Ag1 Au2 In1 Pd1 (P3m1, trigonal) was studied in HSE06, where its electronic DOS in a window of about ±0.4 eV centered on the Fermi energy equals 0.273 states/eV per atom. As1 P1 Se8 Ti2 (C2/m, monoclinic) (-3.6% (001) biaxial strain) was studied in HSE06+D3(BJ), where its electronic DOS in a window of about ±0.4 eV centered on the Fermi energy equals 0.231 states/eV per atom.